Calculated properties

* AlZnPt2Sr (I-4m2): r2SCAN reflectance trough wavelength 690 nm, reflectivity at the dip wavelength 60 %